Simulation summary

Task: estimate the DFT-PBEsol result for NbWAl10 (P312) (-1.5% biaxial strain in the (0001) plane) (remark: doubtful).
Answer: density of states within about 0.4 eV of the Fermi energy 0.299 states/eV per atom

Task: estimate the optB88-vdW result for MoMnCdAl9 (P-6m2).
Answer: density of states within about 0.4 eV of the Fermi energy 0.492 states/eV per atom, degree of spin polarisation around E_F -14.30 % and maximum local spin moment 1.269 Bohr magnetons

Q: What does DFT-r2SCAN give for orthorhombic Ni2Pt (Cmcm)?
A: The density of states within about 0.4 eV of the Fermi energy is 1.072 states/eV per atom, the degree of spin polarisation around E_F is -68.37 % and the maximum local spin moment is 0.823 Bohr magnetons.

Task: estimate the DFT-PBE result for Ta3AlC2 (P63/mmc) (+2% uniaxial strain along [1-100], other dimensions held).
Answer: density of states within about 0.4 eV of the Fermi energy 0.233 states/eV per atom, E_strained − E_unstrained 7.213 meV per atom and uniaxial normal stress (compression negative) 8.317 GPa

Task: estimate the DFT-PBE result for Mg5Co9P7 (P-6) (-1% uniaxial strain along [0001]).
Answer: density of states within about 0.4 eV of the Fermi energy 0.676 states/eV per atom, E_strained − E_unstrained 0.543 meV per atom and uniaxial normal stress (compression negative) -1.580 GPa

Q: What does DFT-PBE give for monoclinic Nb2CN (C2/m) (-4.5% biaxial strain parallel to (001), zero out-of-plane strain)?
A: The density of states within about 0.4 eV of the Fermi energy is 0.388 states/eV per atom, the E_strained − E_unstrained is 117.2 meV per atom and the mean in-plane stress σ_∥ (positive = tensile) is -42.34 GPa.

Task: estimate the DFT-r2SCAN result for SnGeSb4Se8 (P2/m).
Answer: density of states within about 0.4 eV of the Fermi energy 0.383 states/eV per atom

Task: estimate the AM05 result for orthorhombic TiWS4 (Imma) (P = 20 GPa) (remark: doubtful: the average over energy may be far from the value at the Fermi level itself, and can even change the other way).
Answer: density of states within about 0.4 eV of the Fermi energy 0.439 states/eV per atom

Task: estimate the DFT (LDA) result for hexagonal TiCo6SiGe5 (P6mm) (ε = +1.5% along [0001], all other strain components zero).
Answer: density of states within about 0.4 eV of the Fermi energy 0.826 states/eV per atom and maximum local spin moment 0.000 Bohr magnetons

Q: What does DFT-PBE give for monoclinic VO2 (P21/c) (using the HfO2 cell parameters)?
A: The density of states within about 0.4 eV of the Fermi energy is 0.428 states/eV per atom, the degree of spin polarisation around E_F is 91.39 % and the maximum local spin moment is 1.028 Bohr magnetons.

Task: estimate the DFT-PBE result for trigonal W3Hf3Si2C4 (P3m1) (using the Hf3W3Al2C4 cell parameters).
Answer: density of states within about 0.4 eV of the Fermi energy 0.457 states/eV per atom

Task: estimate the DFT-r2SCAN result for hexagonal ordered Ta0.5Nb0.5C (P-6) (+1.6% (0001) biaxial strain).
Answer: density of states within about 0.4 eV of the Fermi energy 0.473 states/eV per atom, E_strained − E_unstrained 6.561 meV per atom and mean in-plane stress σ_∥ (positive = tensile) 5.477 GPa